Calculated properties

compound & functional & remark & result \\
\hline
Amm2 BaTiO3(100) on I4/m Ba2CaWO6(001) & r²SCAN+rVV10 with HSE06 band edges & - & valence band offset ΔE$_v$ (positive if lower in Ba$_2$CaWO$_6$) 0.405 eV; conduction band offset ΔE$_c$ (positive if lower in Ba$_2$CaWO$_6$) -0.325 eV \\
trigonal SnS$_2$ (0001)/tetragonal GeO$_2$ (110) interface & r²SCAN+rVV10 with HSE06 band edges & - & valence band offset ΔE$_v$ (positive if lower in GeO$_2$) 1.99 eV; conduction band offset ΔE$_c$ (positive if lower in GeO$_2$) 0.526 eV \\
cubic NaCl (100)/stannite-type Ag$_2$ZnSnS$_4$ (110) interface, fit 2 & r²SCAN+rVV10 with HSE06 band edges & - & valence band offset ΔE$_v$ (positive if lower in Ag$_2$ZnSnS$_4$) -2.03 eV; conduction band offset ΔE$_c$ (positive if lower in Ag$_2$ZnSnS$_4$) 3.33 eV \\
cubic Xe (111)/rhombohedral InGaZnO$_4$ (11$\bar{2}$0) interface & r²SCAN+rVV10 with HSE06 band edges & - & valence band offset ΔE$_v$ (positive if lower in InGaZnO$_4$) -1.36 eV; conduction band offset ΔE$_c$ (positive if lower in InGaZnO$_4$) 2.62 eV \\
tetragonal CdSnP$_2$ (110)/orthorhombic LaInO$_3$ (100) interface & r²SCAN+rVV10 with HSE06 band edges & - & valence band offset ΔE$_v$ (positive if lower in LaInO$_3$) 2.11 eV; conduction band offset ΔE$_c$ (positive if lower in LaInO$_3$) -1.04 eV \\
cubic LiCl (100)/hexagonal CdSe (11$\bar{2}$0) interface & r²SCAN+rVV10 with HSE06 band edges & - & valence band offset ΔE$_v$ (positive if lower in CdSe) -1.63 eV; conduction band offset ΔE$_c$ (positive if lower in CdSe) 4.80 eV \\
orthorhombic perovskite NaMgF$_3$ (010)/monoclinic BiO$_2$ (100) interface & r²SCAN+rVV10 with HSE06 band edges & - & valence band offset ΔE$_v$ (positive if lower in BiO$_2$) -2.65 eV; conduction band offset ΔE$_c$ (positive if lower in BiO$_2$) 4.65 eV \\
pyrochlore-type La$_2$Zr$_2$O$_7$ (110)/monoclinic LaTaO$_4$ (001) interface & r²SCAN+rVV10 with HSE06 band edges & - & valence band offset ΔE$_v$ (positive if lower in LaTaO$_4$) -0.478 eV; conduction band offset ΔE$_c$ (positive if lower in LaTaO$_4$) 0.0696 eV \\
cubic BaO (100)/cubic GaP (100) interface & r²SCAN+rVV10 with HSE06 band edges & - & valence band offset ΔE$_v$ (positive if lower in GaP) -1.78 eV; conduction band offset ΔE$_c$ (positive if lower in GaP) -0.762 eV \\
trigonal PtS$_2$ (0001)/cubic HfO$_2$ (111) interface & r²SCAN+rVV10 with HSE06 band edges & - & valence band offset ΔE$_v$ (positive if lower in HfO$_2$) 1.29 eV; conduction band offset ΔE$_c$ (positive if lower in HfO$_2$) -2.94 eV \\
rhombohedral NaHoS$_2$ (10$\bar{1}$4)/cubic AlAs (100) interface & r²SCAN+rVV10 with HSE06 band edges & 4f levels left out & valence band offset ΔE$_v$ (positive if lower in AlAs) -1.80 eV; conduction band offset ΔE$_c$ (positive if lower in AlAs) -0.674 eV \\
cubic NaCl (100)/B3 BeTe (100) interface & r²SCAN+rVV10 with HSE06 band edges & - & valence band offset ΔE$_v$ (positive if lower in BeTe) -4.66 eV; conduction band offset ΔE$_c$ (positive if lower in BeTe) -0.361 eV \\
orthorhombic YAlO$_3$ (100)/cubic CdS (110) interface & r²SCAN+rVV10 with HSE06 band edges & - & valence band offset ΔE$_v$ (positive if lower in CdS) -1.75 eV; conduction band offset ΔE$_c$ (positive if lower in CdS) 3.50 eV \\
R-3c Al2O3(01-12) on P-4m2 HgCdTe2(100) [zincblende (110)] & r²SCAN+rVV10 with HSE06 band edges & - & valence band offset ΔE$_v$ (positive if lower in HgCdTe$_2$) -3.11 eV; conduction band offset ΔE$_c$ (positive if lower in HgCdTe$_2$) 4.65 eV \\
cubic SrF$_2$ (110)/cubic CsPbCl$_3$ (100) interface, fit 2 & r²SCAN+rVV10 with HSE06 band edges & - & valence band offset ΔE$_v$ (positive if lower in CsPbCl$_3$) -4.73 eV; conduction band offset ΔE$_c$ (positive if lower in CsPbCl$_3$) 2.79 eV \\
Fm-3m NaBr(100) on Pa-3 PtP2(100) & r²SCAN+rVV10 with HSE06 band edges & - & valence band offset ΔE$_v$ (positive if lower in PtP$_2$) -1.82 eV; conduction band offset ΔE$_c$ (positive if lower in PtP$_2$) 1.76 eV \\
B1 CdO (100)/trigonal SiO$_2$ (01$\bar{1}$1) interface & r²SCAN+rVV10 with HSE06 band edges & - & valence band offset ΔE$_v$ (positive if lower in SiO$_2$) 1.92 eV; conduction band offset ΔE$_c$ (positive if lower in SiO$_2$) -5.07 eV \\
cubic ZnGa$_2$O$_4$ (110)/orthorhombic CaZrO$_3$ (001) interface & r²SCAN+rVV10 with HSE06 band edges & - & valence band offset ΔE$_v$ (positive if lower in CaZrO$_3$) -0.109 eV; conduction band offset ΔE$_c$ (positive if lower in CaZrO$_3$) -1.32 eV \\
TiO$_2$ (112) (I4$_1$/amd)/spinel MgSc$_2$S$_4$ (100) interface, fit 2 & r²SCAN+rVV10 with HSE06 band edges & - & valence band offset ΔE$_v$ (positive if lower in MgSc$_2$S$_4$) -1.82 eV; conduction band offset ΔE$_c$ (positive if lower in MgSc$_2$S$_4$) -0.835 eV \\
P-3m1 SnS2(0001) on R-3 La4Ti3O12(0001) & r²SCAN+rVV10 with HSE06 band edges & - & valence band offset ΔE$_v$ (positive if lower in La$_4$Ti$_3$O$_{12}$) -1.02 eV; conduction band offset ΔE$_c$ (positive if lower in La$_4$Ti$_3$O$_{12}$) -3.24 eV \\
I41/amd ZrSiO4(100) on P42/mnm TiO2(110) & r²SCAN+rVV10 with HSE06 band edges & - & valence band offset ΔE$_v$ (positive if lower in TiO$_2$) -1.59 eV; conduction band offset ΔE$_c$ (positive if lower in TiO$_2$) 1.52 eV \\
cubic BaSnO$_3$ (100)/tetragonal PdS (001) interface & r²SCAN+rVV10 with HSE06 band edges & - & valence band offset ΔE$_v$ (positive if lower in PdS) -1.28 eV; conduction band offset ΔE$_c$ (positive if lower in PdS) 0.427 eV \\
cubic BaO (100)/palmierite-type Ba$_3$V$_2$O$_8$ (01$\bar{1}$2) interface & r²SCAN+rVV10 with HSE06 band edges & - & valence band offset ΔE$_v$ (positive if lower in Ba$_3$V$_2$O$_8$) 2.53 eV; conduction band offset ΔE$_c$ (positive if lower in Ba$_3$V$_2$O$_8$) 0.413 eV \\
monoclinic Ga$_2$O$_3$ (100)/tetragonal Ga$_2$AsP (100) [zincblende (110)] interface & r²SCAN+rVV10 with HSE06 band edges & - & valence band offset ΔE$_v$ (positive if lower in Ga$_2$AsP) -2.89 eV; conduction band offset ΔE$_c$ (positive if lower in Ga$_2$AsP) -0.485 eV \\
cubic CdSe (110)/orthorhombic BaPdS$_2$ (110) interface, fit 2 & r²SCAN+rVV10 with HSE06 band edges & - & valence band offset ΔE$_v$ (positive if lower in BaPdS$_2$) -0.263 eV; conduction band offset ΔE$_c$ (positive if lower in BaPdS$_2$) -0.0747 eV \\
cubic CuCl (110)/bixbyite Gd$_2$O$_3$ (110) interface & r²SCAN+rVV10 with HSE06 band edges & 4f levels left out & valence band offset ΔE$_v$ (positive if lower in Gd$_2$O$_3$) 2.65 eV; conduction band offset ΔE$_c$ (positive if lower in Gd$_2$O$_3$) -0.383 eV \\
cubic AlP (110)/cubic CeO$_2$ (110) interface & r²SCAN+rVV10 with HSE06 band edges & - & valence band offset ΔE$_v$ (positive if lower in CeO$_2$) 2.20 eV; conduction band offset ΔE$_c$ (positive if lower in CeO$_2$) 0.984 eV \\
cubic LiBr (100)/rhombohedral Bi$_2$Te$_3$ (0001) interface & r²SCAN+rVV10 with HSE06 band edges & - & valence band offset ΔE$_v$ (positive if lower in Bi$_2$Te$_3$) -1.52 eV; conduction band offset ΔE$_c$ (positive if lower in Bi$_2$Te$_3$) 4.35 eV \\
cubic InSb (110)/tetragonal BaSrTi$_2$O$_6$ (100) [perovskite (110)] interface & r²SCAN+rVV10 with HSE06 band edges & - & valence band offset ΔE$_v$ (positive if lower in BaSrTi$_2$O$_6$) 3.24 eV; conduction band offset ΔE$_c$ (positive if lower in BaSrTi$_2$O$_6$) 0.0207 eV \\
CaFe2O4-type SrY$_2$O$_4$ (001)/cubic SiGe (110) interface & r²SCAN+rVV10 with HSE06 band edges & - & valence band offset ΔE$_v$ (positive if lower in SiGe) -3.90 eV; conduction band offset ΔE$_c$ (positive if lower in SiGe) 0.388 eV \\
cubic KZnF$_3$ (110)/cubic SrTiO$_3$ (110) interface, fit 2 & r²SCAN+rVV10 with HSE06 band edges & - & valence band offset ΔE$_v$ (positive if lower in SrTiO$_3$) -1.89 eV; conduction band offset ΔE$_c$ (positive if lower in SrTiO$_3$) 1.15 eV \\
cubic SrF$_2$ (111)/rhombohedral KPrS$_2$ (0001) interface & r²SCAN+rVV10 with HSE06 band edges & 4f levels left out & valence band offset ΔE$_v$ (positive if lower in KPrS$_2$) -4.98 eV; conduction band offset ΔE$_c$ (positive if lower in KPrS$_2$) 1.02 eV \\